Task: estimate the r²SCAN result for PtRhAl2 (I-4m2).
Answer: ρ 10.38 g cm⁻³, average distance from each atom to its closest neighbor 2.562 Å, a-axis lattice constant 3.623 Å, length of lattice vector c 8.580 Å and average of the 12 shortest interatomic distances from the Rh site 2.725 Å

Q: What does r²SCAN give for BaRuZnGe2 (I-4m2)?
A: The ρ is 6.785 g cm⁻³, the average distance from each atom to its closest neighbor is 2.671 Å, the a-axis lattice constant is 4.117 Å, the length of lattice vector c is 12.97 Å and the average of the 4 shortest interatomic distances from the Zn site is 2.474 Å.

Q: What does r²SCAN give for Zr5MoSi4 (P4/m)?
A: The ρ is 6.160 g cm⁻³, the average distance from each atom to its closest neighbor is 2.604 Å, the a-axis lattice constant is 6.915 Å, the length of lattice vector c is 3.745 Å and the average of the 4 shortest interatomic distances from the Mo site is 2.718 Å.

Q: What does r²SCAN give for ordered Cu4Sn0.5Si0.5 (No. 83)?
A: The ρ is 8.689 g cm⁻³, the average distance from each atom to its closest neighbor is 2.495 Å, the a-axis lattice constant is 5.790 Å, the length of lattice vector c is 3.734 Å, the mean nearest-neighbour (NN) distance of silicon for a coordination number of 12 is 2.543 Å and the mean nearest-neighbour (NN) distance of tin for a coordination number of 12 is 2.682 Å.

Q: What does r²SCAN give for ScTi2Zn6 (No. 191)?
A: The ρ is 6.330 g cm⁻³, the average distance from each atom to its closest neighbor is 2.559 Å, the a-axis lattice constant is 7.375 Å, the length of lattice vector c is 2.968 Å and the average of the 14 shortest interatomic distances from the Ti site is 2.875 Å.

Task: estimate the r²SCAN result for MnCuPtAu (No. 47).
Answer: ρ 14.40 g cm⁻³, average distance from each atom to its closest neighbor 2.710 Å, a-axis lattice constant 3.719 Å, unit-cell parameter b 3.943 Å, length of lattice vector c 4.015 Å and average of the 12 shortest interatomic distances from the Cu site 2.753 Å

Q: What does r²SCAN give for KSrRhH6 (F-43m) (+3% biaxial strain in the (110) plane)?
A: The ρ is 3.253 g cm⁻³, the average distance from each atom to its closest neighbor is 1.895 Å, the d_min(K–first shell) is 2.709 Å, the first-shell K bond distance (max.) is 2.829 Å and the ε⊥ (normal to the (110) plane) is -1.885 %.

Q: What does r²SCAN give for Ti4CN3 (P2/m)?
A: The ρ is 5.275 g cm⁻³, the average distance from each atom to its closest neighbor is 2.121 Å, the a-axis lattice constant is 5.112 Å, the unit-cell parameter b is 2.954 Å, the length of lattice vector c is 5.118 Å and the lattice angle β of the conventional cell is 90.19 °.